{"formula": "SrZnSb2", "sg": "Pnma", "xc": "r²SCAN+rVV10", "E_f [eV per atom]": -0.69}
{"formula": "LuMg2Ni", "sg": "Cmcm", "xc": "r2SCAN meta-GGA", "crystallographic density Dx [g cm⁻³]": 5.66, "signed distance to the hull of all other phases (positive above) [meV atom⁻¹]": -3, "atomization energy per atom [eV per atom]": 3.35, "density of states at the Fermi level [per eV per atom]": 0.47}